First-principles data

Task: estimate the r²SCAN result for W6RuC7 (space group R3m) (remark: the crystal is unstable).
Answer: −ΔE_rxn with solid Ni 0.10 eV per Ni atom